Computed values

An In atom (neighbours O at 2.14, 2.15, 2.20, 2.20 and 2.31 Å; H at 1.89 Å; nearest metal Zn at 3.05 Å; 1.89 Å from the defect) at interstitial H (charge -1; as H on metal; nearest metals In at 1.9 Å, In at 2.2 Å, Ga at 2.8 Å, Zn at 2.9 Å and In at 2.9 Å) in amorphous In-Ga-Zn oxide (In:Ga:Zn = 3:1:1) was studied in DFT-r2SCAN (remark: such values missed their lab check, which had only other elements; a learned potential made the glass; usually not the lowest form at this charge), where its QCC C_Q for In-115 equals 215 MHz and its quadrupolar asymmetry equals 0.64.
Within LAK on r2SCAN geometries, an In atom (bonded to 6 O; 2.67 Å from the defect) at interstitial H (charge +1; as a hydroxyl; nearest metals In at 2.6 Å, Ga at 2.7 Å, In at 2.7 Å, In at 3.3 Å and In at 3.4 Å) in amorphous In-Ga-Zn oxide (In:Ga:Zn = 10:1:1) (remark: such values missed their lab check, which had only other elements; a learned potential made the glass; includes a lasting rearrangement of the glass) is found to have a QCC C_Q for In-115 of -88 MHz.